Simulation summary

crystal & space group & case & method & calculated band gap [eV] \\
\hline
Ba2 F12 Hf1 Zr1 & C222, orthorhombic & biaxially strained by +1.5% in the (100) plane & M08-SO & 12.2 \\